## (100)-oriented Al2In2OS5 surface [#5], 13.6 Å film
DFT (PBE) results
electron affinity: 4.8 eV

## InAlO3 (indium aluminum oxide) [#161], (11-20) slab, 5.2 Å film
PBE+D3 results
electron affinity: 4.9 eV

## (100)-oriented orthorhombic perovskite calcium manganate surface, 8.0 Å film
DFT-LDA results
remark: not the ground state
electron affinity: 5.7 eV

## zinc-blende SiGe [F-43m], (110) surface, 9.9 Å film, hydrogen-capped
PBE0@PBE results
electron affinity: 2.8 eV

## (110)-oriented GeTe4Zr surface [#36], 11.5 Å film
DFT (PBEsol) results
electron affinity: 4.3 eV

## orthorhombic NaTaO3 [Pnma], (001) surface, 5.5 Å film
DFT (PBE) results
electron affinity: 2.6 eV

## SrCaOsH6 (strontium calcium osmium hydride) [#216], (110) slab, 5.2 Å film
PW91 results
electron affinity: 1.9 eV

## Janus SSeSn, two-dimensional structure, 2 layers
PBE+D3(BJ) results
remark: doubtful
electron affinity: 5.0 eV

## Lu2YN3 (lutetium yttrium nitride) [#71], (010) slab, 4.8 Å film
DFT (PBE) results
electron affinity: 2.3 eV

## (0001)-oriented phenacite-type germanium(IV) nitride surface, 4.6 Å film
HSE06@PBE results
electron affinity: 5.4 eV

## (0001)-oriented lutetium oxyfluoride surface [#166], 6.2 Å film
r2SCAN meta-GGA results
electron affinity: 1.7 eV

## 2H-WTe2 [P63/mmc], sheet, 2 layers
HSE06@PBE results
electron affinity: 3.3 eV

## (110)-oriented lithium gallium oxide surface [#123], 6.4 Å film
HSE06@PBE results
electron affinity: 4.9 eV

## SSeSi [#156], two-dimensional structure, 1 layer
PBEsol+D3(BJ) results
remark: doubtful
electron affinity: 5.4 eV

## HSi3 [#164], two-dimensional structure, 1 layer
WC results
electron affinity: 3.8 eV

## ZrO2 [P42/nmc], (100) surface, 9.0 Å film
DFT (PBE) results
electron affinity: 2.2 eV
experiment: ZrO2 (phase not stated): electron affinity = 2.07 eV

## ZnTiO2Cl2 [Pmm2], sheet, 1 layer
LDA+U results
remark: doubtful
electron affinity: 5.0 eV

## ordered BiSbSe1.5Te1.5 [#8], two-dimensional structure, 2 layers
DFT-LDA results
remark: doubtful
electron affinity: 5.0 eV

## LiSbTe2 [R-3m], (11-20) surface, 8.5 Å film
MS2 results
electron affinity: 4.0 eV

## W3S4Se2 [Cm], sheet, 2 layers
PBE+D3(BJ) results
remark: doubtful
electron affinity: 3.4 eV

## ordered Mo0.75W0.25S2, two-dimensional structure
HSE06@PBE results
electron affinity: 3.7 eV

## (11-20)-oriented ordered AlP0.5As0.5 surface [#160], 6.0 Å film
DFT (PBE) results
electron affinity: 5.1 eV

## BiSbSeTe2 [#10], two-dimensional structure, 1 layer
r2SCAN+D3(BJ) results
electron affinity: 4.4 eV

## In3AlGa2S6 (indium aluminum gallium sulfide), two-dimensional structure
DFT (PBE) results
remark: doubtful
electron affinity: 4.3 eV